First-principles data

- trigonal Al2AsGaP2 (space group P3m1, no. 156), uniaxial [11-20] strain of +1%: GFN1-xTB (tight binding) mean atomic volume 22.0 Å³ per atom
- orthorhombic AlN4Sc2Y (space group Cmmm, no. 65), (010)-plane biaxial strain: +2.4%: hybrid DFT (HSE06) calculated Eg^dir 1.271 eV
- orthorhombic ordered Ba0.5Sr0.5Mg2InGa (space group Amm2, no. 38): HISS mean atomic volume 27.1 Å³ per atom
- cubic Bi4La4NiPt3 (space group P-43m, no. 215): MACE-MPA-0 (machine-learned potential) G_Hill 33.97 GPa, polycrystalline Young's modulus (Hill) 89.57 GPa, largest normal-mode wavenumber at the simulation cell's Brillouin-zone center 128.8 1/cm, enthalpy of mixing ΔH_mix from the F-43m end members LaNiBi and LaPtBi 4.922 meV atom⁻¹, Poisson's ratio (Hill) 0.318, longitudinal wave speed cL in a polycrystal 3.516 km s⁻¹
- tetragonal GeIrSiTi (space group P4mm, no. 99): DFT-PBEsol single-crystal elastic constant C44 47.69 GPa, directionally averaged bare plasma frequency 4.603 eV, intraband plasma frequency ωp (E ∥ ab) 4.769 eV, c-axis Drude plasma frequency 4.251 eV, (ρλ)_avg over directions 11.92 10⁻¹⁶ Ω m², in-plane ρ0 × λ (⊥ c) 11.56 10⁻¹⁶ Ω m²
- monoclinic AlB2GaInN5 (space group Cm, no. 8): DFT (r2SCAN) average distance from Al to its 4 nearest neighbors 1.895 angstrom, average distance from In to its 4 nearest neighbors 2.102 angstrom
- monoclinic ordered Cs1.5K0.5AuBi (space group Pm, no. 6): DFT-PBEsol largest normal-mode wavenumber at the simulation cell's Brillouin-zone center 150.5 1/cm, enthalpy of mixing ΔH_mix from the Cmcm end members Cs2AuBi and K2AuBi 5.930 meV atom⁻¹
- SrCaRh3Zn (space group R3m): DFT-PBEsol mean atomic volume 17.9 Å³ per atom
- LiCu2BiS4 (space group I-42m): WC DOS within ~0.2 eV of EF 0.444 states/eV per atom
- HfTiTa4 (space group F-43m): PBEsol+DMFT largest long-lived d-shell local moment in the paramagnetic state 0.487 μB, instantaneous d-shell moment (maximum over sites) 1.628 μB, quasiparticle mass enhancement 1.112
- K2AlH5 (space group P4/mmm): DFT (LDA) (remark: without LO-TO splitting) maximum zone-center phonon frequency (no LO-TO splitting) 1623 1/cm
- tetragonal platinum(II) sulfide (space group P4_2/m, no. 84), (001)-plane biaxial strain: -0.75%: SevenNet-l3i5 (machine-learned potential) strain energy 1.041 meV atom⁻¹, mean biaxial stress (tension positive) -1.302 GPa